Simulation summary

RPBE//rev-vdW-DF2 run on adsorbed CH₃C(CH)CHC(CH)CH₃ on Ru(10-15) (remark: the same calculation in rev-vdW-DF2 missed its lab check) finished: ΔE_form (ref. CH₄(g) and H₂(g)) = 7.06 eV